Computed values

r2SCAN meta-GGA gives AlMo₂Sb₃ (space group P4̄m2, #115) a density of states within about 0.2 eV of the Fermi level of 0.352 states/eV per atom, a spin polarisation near the Fermi level of 45.14 %, a largest spin moment on one atom of 0.780 μB, a Drude plasma energy (mean over directions) of 2.474 eV, a Drude plasma energy (in the basal plane) of 2.642 eV and a Drude plasma energy (along c) of 2.099 eV. mBEEF gives Ga₂InLuN₄ (space group I4̄, #82) a mean electron effective mass of 0.21 m_e. DD-PBE0 gives B₂BaO₇P₂ (space group R3̄m, #166) a computed smallest direct gap of 6.935 eV. HSE06 hybrid DFT gives PS₂Y₃ (space group Immm, #71) a computed band gap of 0.0 eV. GGA-PBEsol gives GaLaOTe₂ (space group Pca2₁, #29) a lattice constant a of 6.037 Å, a lattice constant b of 13.33 Å, a lattice constant c of 6.067 Å, a density of 6.528 g/cm³ and a mean distance to the nearest neighbour of 2.512 Å. HSE12 gives rocksalt CdSe (+2% equibiaxial strain in (001), other strain components zero) (remark: doubtful) a computed band gap of 0.8 eV. In the lab, unstrained CdSe (P63mc) shows a band gap of 1.7 eV (bulk). GGA-PBEsol gives NaRbS₂Zn (space group C2/c, #15) a lowest optical phonon at the zone centre (negative if imaginary) of 41.91 cm⁻¹, a mean electronic relative permittivity of 4.115 and a long-wavelength refractive index (mean over directions) of 2.029. HISS gives FeGa₂Te₄ (space group P4̄2m, #111) ([001] axis strained uniaxially by -2.4%) (remark: not the ground state) a volume of 30 Å³/atom. vdW-DF2 gives ScSb3SeTe5 (space group R3m) a volume of 36 Å³/atom. GGA-PBEsol predicts that Ir2CuGa (space group Fm-3m) has a density of states within about 0.2 eV of the Fermi level of 0.999 states/eV per atom, a mean Fermi velocity of 3.721 10⁵ m/s, a shear modulus (Hill average) of 97.10 GPa, a Young's modulus (Hill average) of 258.9 GPa, an elastic constant C11 of 332.2 GPa and an elastic constant C12 of 222.3 GPa. GGA-PBEsol predicts that Pt₅Ta (space group C2/m, #12) (biaxial ε∥ = +1.5%, (001) plane) (remark: without LO-TO splitting) has a highest zone-center phonon frequency of 180 cm-1. HSE06 hybrid DFT predicts that AlO₄Ta (space group I4₁md, #109) has a formation energy of -3.0 eV/atom.